First-principles data

Within HSE, the (110) facet of PtAg3Zn4 (P4/mmm) (6.1 Å film) is found to have a calculated energy band gap of 0.0 eV.